{"formula": "gaseous Nb(O)HEt2", "case": "name: diethylhydridooxoniobium", "xc": "G0W0@ωB97X-D3(BJ)//ωB97X-D3(BJ)", "remark": "not checked against measurements", "BE of occupied level 1 (levels counted from the highest, degeneracies grouped) [eV]": 9.0, "BE of occupied level 2 (levels counted from the highest, degeneracies grouped) [eV]": 9.6, "BE of occupied level 3 (levels counted from the highest, degeneracies grouped) [eV]": 10.4, "BE of occupied level 4 (levels counted from the highest, degeneracies grouped) [eV]": 11.9, "BE of occupied level 5 (levels counted from the highest, degeneracies grouped) [eV]": 12.0, "BE of occupied level 6 (levels counted from the highest, degeneracies grouped) [eV]": 12.9}
{"formula": "a-Si:H with C_H = 10 at.% (simulation cell: H12Si108)", "case": "one NH3 molecule, at one cell's bottleneck, in a ring of 16 Si atoms, centred 0.81 Å from the nearest atom of the undisturbed glass, closest contact H to H 1.64 Å, at the transition state", "xc": "r2SCAN+rVV10", "remark": "a learned potential made the glass; for the intact gas, which may also react with the glass", "QTAIM charge of the molecule [e]": -0.04, "bond length (maximum over the molecule's bonds) [Å]": 1.030, "greatest distance moved by any atom of the glass [Å]": 1.62, "strain energy stored in the glass [eV]": 1.63}
{"formula": "baddeleyite-type hafnium dioxide", "case": "substitutional S on the O site complexed with substitutional In on the Hf site, charge 0, spin 1/2, on the O site with 3 Hf at a mean 2.08 Å, about C1 symmetry, nucleus: Hf with 6 O at 2.07 to 2.19 Å and 1 S at 2.46 Å, 2.46 Å from the atom with the most spin", "xc": "DFT-HSE06", "remark": "this charge is never the stable one", "∫(ρ↑ − ρ↓) dV over the atom's Voronoi cell [electrons]": 0.000, "PAW-sphere p spin population of the atom [electrons]": -0.001, "atomic d spin population ρ_d (PAW sphere) [electrons]": -0.002}
{"formula": "isolated Ag(ads) on biaxially strained Cu(111) (ε = −3%, compressive)", "xc": "transition-state theory on r2SCAN+rVV10", "remark": "not checked against measurements; only a scale, as the barrier is under 3 kT", "single-path hopping rate in the most favourable direction at 25 °C [s⁻¹]": 3.7e+11, "single-path hopping rate in the most favourable direction at 100 °C [s⁻¹]": 4.7e+11, "single-path hopping rate in the most favourable direction at 250 °C [s⁻¹]": 6.1e+11, "single-path hopping rate in the most favourable direction at 400 °C [s⁻¹]": 7e+11}
{"formula": "hydroxylated α-Al2O3(0001), with 15.3 bridging OH per nm²", "case": "reaction O-AlMeCl* + H2O2 → O-AlCl(OMe)* + H2O (oxidant's insertion; following O-H* + AlMe2Cl → O-AlMeCl* + CH4; the grafted Al is bonded to one O and two OH of the surface), 1.37 nm² cell", "xc": "transition-state theory on rev-vdW-DF2//r2SCAN+rVV10", "remark": "not checked against measurements; a structure isn't fully relaxed", "base-10 logarithm of the forward reaction rate constant (s⁻¹) from the adsorbed complex at 400 °C": 9.8}
{"formula": "aqueous-phase F⁻ + SiF3-SiF3 step cleaving the Si-Si bond (cluster representation of silicon)", "case": "with 3 extra explicit water molecules and 1 M etchant, via an associative route", "xc": "ωB97M-V/SMD//B3LYP-D4", "remark": "this method missed its lab check", "gas-phase electronic energy component of the Gibbs free energy of activation at 25 °C [kJ/mol]": 21.1, "implicit solvation contribution to the free energy barrier at 25 °C [kJ/mol]": 22.5, "zero-point energy contribution to the Gibbs free energy of activation at 25 °C [kJ/mol]": -1.6, "thermal enthalpy part of the Gibbs energy barrier at 25 °C [kJ/mol]": -2.0, "entropic component of the activation free energy (−TΔS, 25 °C) [kJ/mol]": 2.9}
{"formula": "adsorbate-free Ag(111) surface", "case": "ordered monolayer of the amine C12H27N (R-NH2 → RNH2*, R = dodecyl), packing density 3.97 molecules/nm², 2 per supercell", "xc": "rev-vdW-DF2", "remark": "this kind of calculation missed its lab check; such changes were mostly too negative", "work function change upon coating [eV]": -2.15}
{"formula": "adsorbate-free Ta(110) surface", "case": "ordered monolayer of the sulfonic acid C6H6O3S (R-SO3H → RSO3* + ½ H2, R = phenyl), packing density 3.72 molecules/nm², 2 per supercell", "xc": "rev-vdW-DF2", "remark": "this kind of calculation missed its lab check; such tilts were far too large; a ring has leant over, and binds through its carbons", "mean tilt angle θ of the tails relative to the surface normal [deg]": 79}
{"formula": "zinc-blende InP", "sg": "F-43m", "case": "Ga on P's site, charge 0, spin 1, about C3v symmetry, nucleus: In with 4 P at 2.55 to 2.56 Å, 6.55 Å from the atom with the most spin, mean of 3 alike", "xc": "r2SCAN on HSE06 geometries", "remark": "the ground state is unsure", "∫(ρ↑ − ρ↓) dV over the atom's Voronoi cell [electrons]": 0.007}
{"formula": "indium gallium oxide (amorphous, 3 In per 1 Ga)", "case": "O atom (neighbours Ga at 1.93 Å (which has 6 O), Ga at 1.98 Å (5 O), In at 2.24 Å (6 O), In at 2.27 Å (6 O)), sample 8, generated by quenching, no defect introduced", "xc": "r2SCAN ΔSCF", "remark": "not checked against measurements; a learned potential made the glass", "O 1s XPS binding energy shift vs. the mean over O atoms in the defect-free film [eV]": -0.19}
{"formula": "the reaction Ir(cod)(Cp)* → Ir(cyclo[CCHCHCHCH])(cod)* + H* on Ir(211) precovered with 5.5 H per nm²", "case": "1.82 nm² cell, cod: 1,5-cyclooctadiene", "xc": "rev-vdW-DF2", "remark": "this method missed its lab check on clean surfaces' barriers; the barrier may be far too high, as the path may not begin at the reactant's lowest pose", "E_TS relative to the gas-phase reactant [eV]": -1.88}
{"formula": "diamond-cubic germanium", "sg": "Fd-3m, No. 227", "case": "S-vacancy complex, at the measured lattice, charge +1, spin 1/2, about Cs symmetry, nucleus: Ge with 4 Ge at 2.44 to 2.48 Å, 5.85 Å from the atom with the most spin, mean of 2 alike", "xc": "PBEsol on HSE06 geometries", "remark": "probably depends on the cell's size; sensitive to the k-mesh", "∫(ρ↑ − ρ↓) dV over the atom's Voronoi cell [electrons]": 0.032}
{"formula": "cubic BN (F-43m) with C on 3.12% of the B sites (2.7×10²¹ cm⁻³)", "case": "periodic array of neutral dopants, at the undoped r2SCAN lattice, site symmetry 3m, no spin-orbit coupling", "xc": "LAK on r2SCAN geometries", "remark": "not checked against measurements; the valence band edge is ill-defined", "mean energy of the minority-spin C p level in the conduction band (above the valence band edge) [eV]": 5.73, "bottom of the minority-spin C p level in the conduction band (above the valence band edge) [eV]": 5.09, "top of the minority-spin C p level in the conduction band (above the valence band edge) [eV]": 5.97, "filling of the minority-spin C p level in the conduction band [%]": 0.0, "share on C of the minority-spin C p level in the conduction band [%]": 42}
{"formula": "silicon–oxygen bond rupture by HF together with a second HF in water for the Si(CH3)2(OH)–OSi(OH)3 cluster representing a low-k organosilicate", "case": "3 more waters included explicitly, 1 mol dm⁻³ etchant with its components already associated, proceeds associatively, not by the lowest path found", "xc": "LC-ωPBE-D3(BJ)/SMD//B3LYP-D4", "remark": "this method missed its lab check", "largest free energy barrier at 25 °C measured from the reactants or any preceding minimum [kJ/mol]": 74.3}
{"formula": "2H-aluminum nitride", "case": "N self-interstitial complexed with substitutional Sc on the Al site, charge 0, spin 1/2, about Cs symmetry, nucleus: Sc with 6 N at 2.03 to 2.78 Å, part of the defect, 2.08 Å from the atom with the most spin", "xc": "DD-PBE0 on HSE06 geometries", "remark": "transition-metal guests' couplings missed their lab check", "isotropic ⁴⁵Sc hyperfine coupling constant A_iso [MHz]": -12.7, "⁴⁵Sc dipolar hyperfine coupling constant T (A_∥ = a_iso + 2T) [MHz]": 0.92}
{"formula": "GeSe glass", "case": "reaction Ge-Se + HCl → Ge-Cl + H-Se of one molecule with one Ge-Se bond, representative scissile bond of 2.4 Å, attacked Ge center 4-fold coordinated by Se, departing Se 2-fold by Ge with a bond angle of 98°", "xc": "PBE0-D3(BJ) on r2SCAN+rVV10 geometries", "remark": "barely checked against measurements; a learned potential made the glass; probably about 0.2 eV too low, to judge by coupled cluster on molecules; the highest of 2 saddles; a higher saddle may lie on the way", "energy of the transition state with respect to the separated reactants (free molecule and glass) [eV]": 0.84, "activation energy relative to the molecule's lowest-energy state next to the bond [eV]": 0.90}
{"formula": "2H-molybdenum diselenide", "sg": "P6_3/mmc, No. 194", "case": "K interstitial", "xc": "HSE06 + a hydrogenic model with r2SCAN's band mass", "remark": "a lower state may be missing; this method missed its lab check", "charge-state transition level (0/+1) referenced to the VBM [eV]": 1.36, "charge-state transition level (0/+1) under the CBM [eV]": 0.05}
{"formula": "amorphous In-Ga-Zn-O (In:Ga:Zn = 3:1:2)", "case": "O atom (bonded to 1 In, 1 Ga and 1 Zn; 2.58 Å from the defect) at an O vacancy holding one H (charge -1; as H on metal; the missing O was bonded to 1 In and 3 Zn; nearest metals Zn at 1.7 Å, Zn at 1.9 Å, In at 2.0 Å, Zn at 2.1 Å and Zn at 3.3 Å)", "xc": "HSE06 on r2SCAN geometries", "remark": "such values missed their lab check; a learned potential made the glass; it may ionize in a larger cell; metals trap two of the electrons, and in HSE06 such forms are almost never as stable as charge +1", "¹⁷O NMR quadrupolar coupling parameter C_Q [MHz]": 4.26}
{"formula": "rutile germanium oxide", "sg": "P4_2/mnm, No. 136", "case": "vacant Ge site complexed with substitutional Sb on the Ge site, charge -2, spin 1/2, about C1 symmetry, nucleus: Sb with 6 O at 1.86 to 2.04 Å, part of the defect, 4.44 Å from the atom with the most spin", "xc": "DFT-HSE06", "remark": "the isotropic part lacks core polarization", "isotropic part of the ¹²¹Sb hyperfine tensor [MHz]": -3.49, "¹²¹Sb dipolar hyperfine coupling T (A∥ = a_iso + 2T) [MHz]": 0.19}
{"formula": "the gas-phase dissociative ionization e⁻ + YCl3(NCMe) → YCl2(NCMe) + Cl⁺ + 2 e⁻", "case": "NCMe: acetonitrile", "xc": "CCSD(T)//ωB97X-D3(BJ)", "remark": "not checked against measurements", "thermochemical threshold at 0 K [eV]": 18.17}
{"formula": "zinc-blende GaP", "sg": "F-43m", "case": "Sb on Ga's site, net spin 0 μB at charge 0 and 1 μB at charge -1", "xc": "DFT-r2SCAN", "remark": "one charge would lose its carrier to a band; such values missed their lab check", "ΔE_rel at q = 0, initial geometry q = -1 [eV]": 0.28, "Huang-Rhys parameter for charge state 0, from the relaxed geometry of charge state -1": 19, "effective phonon energy ħΩ in charge state 0, along the 0/-1 configuration coordinate [meV]": 14, "effective phonon energy ħΩ in charge state -1, along the 0/-1 configuration coordinate [meV]": 9, "free-to-bound emission linewidth at 0 K (hole capture in charge state -1) [eV]": 0.11}
{"formula": "HfSiO4", "sg": "I41/amd", "case": "Cu on Hf's site, charge -2, spin 1/2, about C2v symmetry, nucleus: Cu with 4 O at 2.06 to 2.11 Å, part of the defect and with the most spin", "xc": "DD-PBE0 on HSE06 geometries", "remark": "transition-metal guests' couplings missed their lab check; the orbital term is left out, and may be large", "⁶³Cu anisotropic hyperfine constant b (A∥ = a + 2b) [MHz]": -311}
{"formula": "indium gallium oxide (amorphous, 1 In per 5 Ga)", "case": "Ga atom (bonded to 5 O; 3.91 Å from the defect) at interstitial H (charge -1; as H on metal; nearest metals Ga at 1.6 Å, Ga at 2.1 Å, In at 2.9 Å, Ga at 3.0 Å and Ga at 3.0 Å)", "xc": "LAK on r2SCAN geometries", "remark": "such values missed their lab check; a learned potential made the glass; usually not the lowest form at this charge", "C_Q(⁷¹Ga) [MHz]": 13.5}
{"formula": "antipolar orthorhombic Hf0.5Zr0.5O2 (Pbca) with 6.25 cat.% Al, 6.25 cat.% Gd and charge-compensating oxygen vacancies (3.12% of O sites)", "case": "0 GPa, Hf14Zr14Al2Gd2O62 quasirandom supercell, single configuration", "xc": "DFT (LDA)", "remark": "not checked against measurements", "relative energy with respect to the ferroelectric Pca2_1 phase [meV per formula unit]": -18.1}
{"formula": "initially bare 4H-SiC(11-20) after adsorption of 14.9 HF per nm²", "case": "simulation cell with a 1.07 nm² cross-section parallel to the surface", "xc": "r2SCAN+rVV10", "remark": "a rebuilt layer, which a real surface needn't reach; from a provisional projection", "mean ICOHP of the intact C–Si back bonds before modification, for surface C bonded to 1 H of the added atoms [eV]": -7.71, "back-bond strength as mean ICOHP after modification, intact C–Si bonds of surface C bonded to 1 added H [eV]": -7.41}
{"formula": "Si(100)-(2×1), with one F on each dimer atom", "case": "etch step (*Si)2(*SiF)SiF + ClF(g) → (*Si)2SiF2 + *SiClF (ClF breaking the Si-Si dimer bond), 1.18 nm² cell", "xc": "r2SCAN+rVV10", "Si-F distance at the transition state (a bond that the reaction forms) [Å]": 4.53, "Si-Cl distance at the transition state (a bond that the reaction forms) [Å]": 3.01, "scissile F–Cl bond length in the transition structure [Å]": 1.66, "TS bond distance of the Si–Si bond cleaved in the reaction [Å]": 2.54}
{"formula": "bare α-quartz SiO2(0001), closed by siloxane bridges", "case": "reaction ZrCp(NMe2)3 → Zr(C5H5)(NMe2)2* + NMe2* (dissociative adsorption), 1.44 nm² cell", "xc": "r2SCAN+rVV10", "remark": "another bond may react more easily; may be largely strain", "change in the supercell dipole normal to the surface (positive outward), products adsorbed vs. before the step [e Å]": 0.65}
{"formula": "bare tetragonal SrTiO3(001), SrO-ended", "case": "ordered monolayer of the amine C10H6F17N (R-NH2 → RNH2*, R = 1H,1H,2H,2H-perfluorodecyl), 3.3 molecules per nm², 1 per cell", "xc": "BEEF-vdW on rev-vdW-DF2 geometries", "remark": "this kind of calculation missed its lab check; such changes were mostly too negative", "work function shift ΔΦ on coating (vacuum-level step, excluding band bending) [eV]": -0.36}
{"formula": "sinoite (disilicon dinitride oxide)", "case": "substitutional Co on the Si site, charge +1, spin 3, about C1 symmetry, nucleus: Co with 1 O at 1.74 Å and 3 N at 1.80 to 1.91 Å, part of the defect and with the most spin", "xc": "DFT-HSE06", "remark": "transition-metal guests' couplings missed their lab check; the orbital term is left out, and may be large", "cobalt-59 hyperfine interaction tensor eigenvalue closest to zero [MHz]": -69.5, "principal component of A(⁵⁹Co) with intermediate magnitude [MHz]": -114, "⁵⁹Co principal hyperfine coupling constant of largest magnitude [MHz]": -127, "core contribution to the ⁵⁹Co Fermi-contact hyperfine constant [MHz]": -127}
{"formula": "initially bare Nb(110), after adsorbing 26.1 F per nm²", "case": "reaction F(g) → F(surface), 0.92 nm² cell", "xc": "rev-vdW-DF2//r2SCAN+rVV10", "remark": "r2SCAN+rVV10 missed its lab check; a rebuilt layer, which a real surface needn't reach", "coverage-averaged reaction energy, 0 → this coverage [eV]": -5.35}
{"formula": "third transition state in the aqueous cleavage of the Zr-O bond of ZrF3-OSi(OH)3 (a cluster model of a silicate of Zr) by HF with H3O⁺", "case": "3 further explicit waters, etchant at 1 mol/L, its parts already together, a path on which the metal first binds the new group; at this point: H transfer", "xc": "B3LYP-D4/C-PCM", "distance between the central Zr and the leaving O [Å]": 2.205, "magnitude of the imaginary frequency ν‡ [cm-1]": 598}
{"formula": "AlI3 adsorbed on the CO-precovered (6.6 nm⁻²), Al/Co-terminated CoAl(110) surface", "case": "0.91 nm² of surface per periodic cell", "xc": "rev-vdW-DF2", "net atoms-in-molecules (AIM) charge of the adsorbate [e]": 0.41, "adsorption-induced work function change [eV]": 0.00, "highest harmonic vibrational frequency of the adsorbate [cm-1]": 413}